DFT results

With DFT-PBEsol, we obtain for Li2SrP4O12 [C2, No. 5] a calculated density of 2.81 g/cc.

Calculations on LiIrSi [I4mm] with DFT-PBE yield a calculated density of 10.11 g/cc, a formation energy with respect to competing phases of 61 meV atom⁻¹, a crystal binding energy relative to isolated atoms of 5.03 eV per atom and a N(EF) of 0.20 per eV per atom.

With DFT-PBE, we obtain for TiCu [Pmma, No. 51] a calculated density of 6.38 g/cc, a crystal binding energy relative to isolated atoms of 4.49 eV per atom and a N(EF) of 0.72 per eV per atom. When TiCu (amorphous) is measured, the density is 6.25 g/cm³.

Calculations on orthorhombic antiperovskite Ca3PN with r²SCAN+rVV10 yield a calculated density of 2.66 g/cc, a formation energy with respect to competing phases of -114 meV atom⁻¹ and a crystal binding energy relative to isolated atoms of 4.28 eV per atom.

Calculations on Ca2BN2(N3) [P4/mmm, No. 123] with DFT-r2SCAN yield a calculated density of 2.40 g/cc, a formation energy with respect to competing phases of 138 meV atom⁻¹ and a crystal binding energy relative to isolated atoms of 5.04 eV per atom.

Calculations on As [P-3m1] with r²SCAN+rVV10 yield a calculated density of 4.93 g/cc, a formation energy with respect to competing phases of 6 meV atom⁻¹, a crystal binding energy relative to isolated atoms of 3.06 eV per atom and a N(EF) of 0.11 per eV per atom. Experimentally, As (R-3m) has a cohesive energy of 302.5 kJ/mol (atomisation enthalpy). Experimentally, As (grey, trigonal, R-3m) has a density of 5.73 g/cm³ (298 K).

Calculations on Na3CaMnO5 [P1] with DFT-r2SCAN yield a calculated density of 3.36 g/cc and a crystal binding energy relative to isolated atoms of 4.29 eV per atom.

With r²SCAN+rVV10, we obtain for TlCuZn2Te4 [I-42m] a calculated density of 6.41 g/cc, a formation energy with respect to competing phases of 34 meV atom⁻¹ and a crystal binding energy relative to isolated atoms of 2.81 eV per atom.